Calculated properties

PBE0-D4//rev-vdW-DF2 predicts that the sublimation 1/2 Al2(tBu)4(CH5N2)2(s) → AlC9H23N2(g) (CH5N2 has SMILES CN[NH-]) (hypothetical P21/c molecular crystal with 4 formula units in the primitive cell, packing taken from the Ga analog) (remark: the same calculation in rev-vdW-DF2 missed its lab check on differences between like compounds) has a static sublimation energy without vibrational contributions of 158.9 kJ/mol and an enthalpy of sublimation at 298 K, estimated as the static sublimation energy minus 2RT of 154.0 kJ/mol.